Simulation summary

formula	system	method	remark	increase in infrared intensity per cell (equivalent single line of the same height) [km/mol]
hydroxylated m-HfO₂(1̄11) (2.3 terminal OH and 2.3 μ-OH per nm²)	gain peak (mostly the scissor of CH2 bonded to C and Zn) in the infrared difference spectrum (after less before, reacting groups only, field normal to the surface, 20 cm-1 line width) of the step O-H* + ZnEt2 → O-ZnEt* + C2H6, cell area 1.3 nm²	r2SCAN+rVV10	not checked against measurements; the product may have lower forms	1.5